HSE06 predicts that a neutral Se-on-S antisite (site 3 of 4) in CdZn5S4Se2 [Pm] (24-atom cell) has a computed widest DOS gap near the Fermi level E_F of 2.651 eV and a computed HOMO-LUMO gap of 2.651 eV.